| compound | case | method | remark | transition level above valence band of ZnO (0/-1) [eV] |
|---|---|---|---|---|
| interstitial H near the interface of amorphous Al2O3 on ZnO(11-20) | 1.9 Å deep in the amorphous Al2O3 measured from interface #1, number of bonds: 1 to O for charge +1 e, 1 to Al for charge -1 e | r2SCAN | one site in one model; a metastable level in HSE06; the same calculation in HSE06 missed its lab check | 0.83 |